Calculated properties

Crystal; Symmetry; System; Method; Remark; Result
Ba2SrNBi; P4/mmm; -; AM05; without LO-TO splitting; highest zone-center phonon 135 cm⁻¹
NiGa; Cmcm; -; DFT (PBEsol); without LO-TO splitting; highest zone-center phonon 276 cm⁻¹
HfRh4SiZn2; P4/mmm; -; PET-MAD-S 1.6 (machine-learned potential); -; "shear modulus (Hill average) 78.06 GPa; Young's modulus (Hill average) 207.5 GPa; elastic constant C11 293.8 GPa; elastic constant C12 121.0 GPa; elastic constant C13 183.3 GPa; elastic constant C33 261.4 GPa"
ordered PtS0.5Se0.5; P-4m2; -1% [110] uniaxial strain; HSE06 hybrid DFT; -; volume 20.0 Å³ per atom
AtO2Ta; Cmcm; -; DFT (PBEsol); doubtful: the gap is so narrow that the bands may be crossed or inverted; theoretical band gap 0.04 eV
Fe2I6Pb; C2/m; in the unit cell of PbMn2I6; HSE06 hybrid DFT; -; largest spin moment on one atom 3.686 μB
Be2SSe4Zn3; R3m; external pressure of 6 GPa; r2SCAN meta-GGA; without LO-TO splitting; highest zone-center phonon 589 cm⁻¹
Bi2Te3-type In2Te3; R-3m; -; M06-SX; -; density of states within about 0.2 eV of the Fermi level 0.146 states/eV per atom